Calculated properties

Q: What does rev-vdW-DF2 give for CH2NC adsorbed on Ni-terminated δ-Ni2Si(100) (axes b < a < c)?
A: The shortest bond from adsorbate C to surface Ni is 1.83 Å, the longest C-N bond length within the adsorbate is 1.41 Å and the C-H bond length within the adsorbate is 1.10 Å.

Q: What does rev-vdW-DF2 give for CH₂CNC adsorbed on the Ni(111) surface?
A: The shortest bond from adsorbate C to surface Ni is 1.85 Å, the shortest bond from adsorbate N to surface Ni is 2.11 Å, the longest C-N bond length within the adsorbate is 1.41 Å, the C-C bond length within the adsorbate is 1.43 Å and the longest C-H bond length within the adsorbate is 1.10 Å.

Q: What does r²SCAN+rVV10 give for hexafluoroacetylacetone (enol) adsorbed on bare NiAl(110) (coverage 1.08 per nm², intact)?
A: The shortest bond from adsorbate C to surface Ni is 2.00 Å, the shortest bond from adsorbate O to surface Al is 1.85 Å, the largest change in C-O bond length on adsorption is 0.175 Å, the largest change in C-C bond length on adsorption is 0.121 Å and the largest change in C-F bond length on adsorption is 0.018 Å.